DFT results

At the r²SCAN+rVV10 level, NF3 on an initially clean (110) surface of InP (undissociated, 0.68 molecules/nm²) (remark: at best metastable, as a reacted form is lower in r2SCAN+rVV10) shows a shortest bond from adsorbate N to surface In of 2.81 Å and a largest change in F-N bond length on adsorption of -0.012 Å.